Calculated properties

[r2SCAN] SrNiIn4 in Cmcm, no. 63: rms displacement at 298 K (In, a) = 0.107 Å, rms displacement at 298 K (In, b) = 0.106 Å, rms displacement at 298 K (In, c) = 0.114 Å
[r²SCAN+rVV10] Ag3VSe3S in R3m, no. 160: rms displacement at 298 K (Ag, c) = 0.197 Å, rms displacement at 298 K (Ag, perpendicular to c) = 0.200 Å, rms displacement at 298 K (V, c) = 0.122 Å, rms displacement at 298 K (V, perpendicular to c) = 0.125 Å, rms displacement at 298 K (Se, c) = 0.166 Å, rms displacement at 298 K (Se, perpendicular to c) = 0.161 Å
[r2SCAN] Ca4BiPO in I4mm: rms displacement at 298 K (O, c) = 0.104 Å, rms displacement at 298 K (O, perpendicular to c) = 0.079 Å
[r²SCAN+rVV10] AuS in C2/m, no. 12: rms displacement at 298 K (Au, a) = 0.117 Å, rms displacement at 298 K (Au, b) = 0.105 Å, rms displacement at 298 K (Au, c) = 0.124 Å, rms displacement at 298 K (S, a) = 0.105 Å, rms displacement at 298 K (S, b) = 0.092 Å, rms displacement at 298 K (S, c) = 0.134 Å
[r2SCAN] SrIrTeO6 in P-31c, no. 163: rms displacement at 298 K (O, c) = 0.097 Å, rms displacement at 298 K (O, perpendicular to c) = 0.088 Å
[r2SCAN] LaRhSi2 in Cmcm, no. 63: rms displacement at 298 K (Si, a) = 0.102 Å, rms displacement at 298 K (Si, b) = 0.079 Å, rms displacement at 298 K (Si, c) = 0.090 Å
[r2SCAN] Hf2RuPdSb2 in I-42d: rms displacement at 298 K (Sb, c) = 0.065 Å, rms displacement at 298 K (Sb, perpendicular to c) = 0.065 Å
[r²SCAN+rVV10] Ba2CuAsO in P21/m, no. 11: rms displacement at 298 K (Ba, a) = 0.097 Å, rms displacement at 298 K (Ba, b) = 0.099 Å, rms displacement at 298 K (Ba, c) = 0.098 Å, rms displacement at 298 K (Cu, a) = 0.101 Å, rms displacement at 298 K (Cu, b) = 0.098 Å, rms displacement at 298 K (Cu, c) = 0.104 Å